First-principles data

formula & symmetry & functional & density of states at the Fermi energy [per eV per atom] \\
\hline
Pt$_{8}$Rh$_{2}$Cr & C2/m, #12 & r²SCAN & 1.19 \\
Zn$_{2}$PdNi & Fm$\bar{3}$m, #225 & r²SCAN & 0.53 \\